tetragonal P42/nmc HfO$_2$ with Pr substituting 6.25% of the cation sites and charge-compensating vacancies on 1.56% of the O sites, fully relaxed, single Hf$_{30}$Pr$_2$O$_{63}$ SQS; r2SCAN+rVV10 (remark: the tetragonal cell is distorted, and is tetragonal only on average); effective coordination of Pr atoms: 7.7; mean Pr bond length: 2.410 Å; effective coordination of Hf atoms: 6.6; mean Hf bond length: 2.132 Å; effective coordination of O atoms: 3.3; mean O bond length: 2.142 Å